Computed values

According to r2SCAN+U+rVV10, rhombohedral NaTl3MnCl6 (R-3c, #167) has an electron density of states mass of 1.4 m_e, an effective density of conduction states at 300 K of 4.1e+19 per cm³, a distance to the next conduction band of its spin of 0.20 eV, a hole mass of 3.6 m_e, a hole density of states mass of 5.9 m_e and an effective density of valence states at 300 K of 3.6e+20 per cm³.
At the r2SCAN+rVV10 level, Ba3Bi2 (I-42d) shows an electron density of states mass of 0.16 m_e, an effective density of conduction states at 300 K of 1.7e+18 per cm³, a distance to the next conduction band of 0.50 eV, a hole mass of 0.62 m_e, a hole density of states mass of 0.93 m_e and an effective density of valence states at 300 K of 2.2e+19 per cm³.
According to r2SCAN+rVV10, Ag2SnTeS2 (Cmc21) has an electron density of states mass of 0.10 m_e, an effective density of conduction states at 300 K of 8.2e+17 per cm³, a distance to the next conduction band of 0.66 eV, a hole mass of 0.76 m_e, a hole density of states mass of 1.3 m_e and an effective density of valence states at 300 K of 3.7e+19 per cm³.
According to r2SCAN+rVV10, hexagonal Ba3PN (P63/mmc, #194) has an electron density of states mass of 0.74 m_e, an effective density of conduction states at 300 K of 1.6e+19 per cm³, a distance to the next conduction band of 0.00 eV, a hole mass of 0.40 m_e, a hole density of states mass of 0.40 m_e and an effective density of valence states at 300 K of 6.4e+18 per cm³.
According to r2SCAN meta-GGA, Sr3MgGe2O8 (P-3m1) has an electron density of states mass of 0.40 m_e, an effective density of conduction states at 300 K of 6.4e+18 per cm³, a distance to the next conduction band of 1.88 eV, a hole mass of 2.2 m_e, a hole density of states mass of 3.9 m_e and an effective density of valence states at 300 K of 1.9e+20 per cm³.
At the r2SCAN+rVV10 level, Tl3PbBr5 (P41) shows an electron density of states mass of 1.9 m_e, an effective density of conduction states at 300 K of 6.6e+19 per cm³, a distance to the next conduction band of 0.04 eV, a hole mass of 2.0 m_e, a hole density of states mass of 3.0 m_e and an effective density of valence states at 300 K of 1.3e+20 per cm³.
At the r2SCAN+rVV10 level, triclinic C18H13BrS (P-1, #2) shows an electron density of states mass of 9.2 m_e, an effective density of conduction states at 300 K of 7.1e+20 per cm³, a distance to the next conduction band of 0.06 eV, a hole mass of 7.4 m_e, a hole density of states mass of 6.2 m_e and an effective density of valence states at 300 K of 3.9e+20 per cm³.
According to r2SCAN+U, monoclinic BiCo2BP2O10 (P21/m, #11) has an electron density of states mass of 39 m_e, an effective density of conduction states at 300 K of 6.2e+21 per cm³, a distance to the next conduction band of its spin of 0.00 eV, a hole mass of 10 m_e, a hole density of states mass of 9.4 m_e and an effective density of valence states at 300 K of 7.3e+20 per cm³.